Simulation summary

## Th3As4 (space group I-43d), carriers: electrons
a thermal average over PBEsol's bands (fitted to HSE06's, with spin-orbit coupling) results
electrons' conductivity mass: 0.32 mₑ